Simulation summary

Mg2HgBN3 [I4/mmm, tetragonal] was studied in r2SCAN, where its D(E) averaged from about 0.4 eV below to about 0.4 eV above E<sub>F</sub> equals 0.153 states/eV per atom, its arithmetic mean of the Voigt and Reuss shear moduli equals 22.12 GPa, its Hill Young's modulus E<sub>H</sub> equals 62.48 GPa, its c<sub>11</sub> equals 136.6 GPa, its c<sub>12</sub> equals 134.2 GPa and its c<sub>13</sub> equals 92.07 GPa.
Within HSE06, Mo<sub>3</sub>Ni<sub>2</sub>O<sub>8</sub> [P6<sub>3</sub>mc] (remark: doubtful: a label or description may not fit the structure that was computed) is found to have a magnetization M of 0.31 Bohr magnetons per atom.
Within HSE06, BiLa<sub>3</sub>Sb<sub>3</sub>Sc [Amm2] (at the lattice parameters of La<sub>3</sub>YBiSb<sub>3</sub>) is found to have a D(E) averaged from about 0.2 eV below to about 0.2 eV above E<sub>F</sub> of 0.076 states/eV per atom.
Cd<sub>5</sub>HgS<sub>3</sub>Te<sub>3</sub> [Cm] (+0.8% biaxial strain parallel to (001)) was studied in HSE06, where its calculated E<sub>g</sub> equals 1.13 eV.
Mo<sub>3</sub>O<sub>8</sub>Ta [R-3] was studied in PBEsol, where its E<sub>form</sub> equals -1.93 eV per atom.
Within PBEsol+D3(BJ), AuBiOSe [P4/nmm] is found to have a calculated E<sub>g</sub> of 0.00 eV.
Co<sub>3</sub>MoSi<sub>2</sub> [P4/mmm] (at the lattice parameters of MoRu<sub>3</sub>Si<sub>2</sub>) was studied in r2SCAN, where its calculated E<sub>g</sub> equals 0.00 eV.
Within GLLB-SC, BCl<sub>5</sub>GeH<sub>3</sub>NSi [P2<sub>1</sub>/m] (at 1 GPa) is found to have an average electron effective mass of 2.96 mₑ.
Li<sub>2</sub>NbO<sub>6</sub>Ta [R3] was studied in RS-DDH, where its calculated E<sub>g</sub> equals 5.53 eV.
Within HSE06, Cr<sub>2</sub>N<sub>5</sub>Nb<sub>2</sub>W [Imm2] is found to have a magnetization M of 0.45 Bohr magnetons per atom.
Within HSEsol, BaMgIn3 [I-4m2] (at 3 GPa) is found to have a calculated E<sub>g</sub> of 0.00 eV.
Hf<sub>4</sub>MgN<sub>2</sub>Te [P-6m2] was studied in SevenNet-0 (machine-learned potential) (remark: without LO-TO splitting), where its maximum zone-center phonon frequency (no LO-TO splitting) equals 413 cm^-1.
C<sub>12</sub>H<sub>14</sub>N<sub>4</sub>O<sub>6</sub>Zn [P-1] (at 1 GPa) was studied in HSE06+D3(BJ) (remark: doubtful), where its hole conductivity effective mass (directional harmonic mean) equals 3.554 mₑ.
Within HSE06, hafnium zirconium molybdenum selenide (HfZrMoSe6) [P312, trigonal] is found to have a calculated E<sub>g</sub> of 0.00 eV.
HfN<sub>2</sub>Nb<sub>2</sub>V [Amm2] was studied in LDA, where its D(E) averaged from about 0.2 eV below to about 0.2 eV above E<sub>F</sub> equals 0.728 states/eV per atom.
Cu<sub>2</sub>GeV [I4/mmm] (-2% uniaxial deformation along [110]) was studied in MS-PBEl, where its D(E) averaged from about 0.2 eV below to about 0.2 eV above E<sub>F</sub> equals 0.838 states/eV per atom and its mean Fermi velocity ⟨v<sub>F</sub>⟩ equals 3.464 10⁵ m/s.
Within PBEsol, As<sub>2</sub>CsO<sub>7</sub>V [C2] (under biaxial strain of +4.5% in the (010) plane, other dimensions fixed) is found to have a largest local magnetic moment (spin contribution) of 1.385 Bohr magnetons, a ΔE vs. the undeformed cell of 14.31 meV per atom and a direction-averaged in-plane stress σ<sub>ip</sub> (positive for tension) of 2.676 GPa.
Within PBEsol, MoNb<sub>4</sub>Ta<sub>2</sub> [C2/m] (at 3 GPa) is found to have a cell volume per atom of 16.9 A^3/atom.
Within PBEsol, MnNi<sub>5</sub>RhTa [Pmmm] (ε = +1.6% along [010], all other strain components zero) is found to have an optical reflectance for 589 nm light of 64.58 %, a refractive index n (λ = 589 nm) of 4.273, an extinction coefficient at 589 nm of 4.522, a refractive index n (λ = 193 nm) of 1.060 and an extinction coefficient at 193 nm of 2.136.
Se<sub>6</sub>Te<sub>2</sub>TiZr<sub>3</sub> [P3m1] (at 4.5 GPa) was studied in r2SCAN+rVV10, where its D(E) averaged from about 0.4 eV below to about 0.4 eV above E<sub>F</sub> equals 0.263 states/eV per atom.
Within r2SCAN+D3(BJ), Kr [P6<sub>3</sub>/mmc] (at 1.5 GPa) is found to have an average electron effective mass of 0.41 mₑ. When Kr (solid, Fm-3m) at ambient pressure is measured, the electron mass is 0.5 m_e (from Wannier series of methyl iodide impurity, impurity absorption spectra).
Within PBEsol, AgNaO<sub>6</sub>Ta<sub>2</sub> [Amm2] is found to have an E<sub>form</sub> of -2.36 eV per atom.
Co<sub>2</sub>FeMnNi [Fmm2] was studied in PBEsol, where its calculated E<sub>g</sub> equals 0.00 eV.
AlCo<sub>2</sub>Nb [P4/mmm] was studied in PBEsol, where its c<sub>13</sub> equals 159.7 GPa, its c<sub>33</sub> equals 316.9 GPa, its c<sub>44</sub> equals 124.8 GPa, its Poisson's ratio (Hill) equals 0.295, its polycrystalline longitudinal elastic wave velocity v<sub>l</sub> equals 6.603 km s⁻¹ and its isotropic aggregate V<sub>S</sub> equals 3.563 km s⁻¹.